Computed values

ensemble Monte Carlo (on r2SCAN's valleys corrected by HSE06) run on Rb2Na2TiO4 (space group I-42m) finished: fall of the electrons' velocity between the field of its maximum and twice that field at 600 K = 28 %, maximum drift velocity of electrons at 600 K = 1.024 10⁷ cm/s, field at which electrons reach 90% of their maximum velocity at 600 K = 840 kV/cm, electron mobility along the field by Monte Carlo at 600 K = 11 cm²/(V s), field at the electrons' peak velocity at 600 K = 1100 kV/cm, mean energy of electrons at 100 kV/cm and 600 K = 0.081 eV